{"compound": "Cd3SSeTe", "space_group": "Imm2", "system": "(100) surface, 4.4 Å film", "method": "DFT (r2SCAN)", "remark": "doubtful: it includes the strain energy of another functional's geometry", "surface energy [J/m²]": 0.3}
{"compound": "CoSe", "space_group": "P63/mmc", "system": "(10-10) face, 9.2 Å film", "method": "SevenNet-0 (machine-learned potential)", "surface energy [J/m²]": 0.3}